DFT results

1. AuZn16Ge8Si8As31 (P1): r2SCANh density ρ 5.18 g cm⁻³, E_compound − E_competing phases 45 meV atom⁻¹
2. Zr2N (Fd-3m): DFT-r2SCAN density ρ 6.69 g cm⁻³, E_compound − E_competing phases 96 meV atom⁻¹, atomisation energy per atom 6.67 eV per atom, Fermi-level density of states 0.88 per eV per atom
3. S2ScSeY (Pnma, No. 62): DFT-r2SCAN density ρ 4.07 g cm⁻³, E_compound − E_competing phases 25 meV atom⁻¹, atomisation energy per atom 5.53 eV per atom
4. As4CuInSi2 (I-4, No. 82): r2SCAN+rVV10 density ρ 5.04 g cm⁻³, E_compound − E_competing phases -6 meV atom⁻¹, atomisation energy per atom 3.76 eV per atom